Computed values

When Rb3Pb2PuS6 [C2/m] is calculated with r2SCAN+rVV10, the electron effective mass along [010] is 48 mₑ. When Sr2BeO3 [Cmce] is calculated with DFT (r2SCAN), the electron effective mass along [010] is 0.45 mₑ, the me* along c is 0.61 mₑ and the electron effective mass along a is 1.4 mₑ.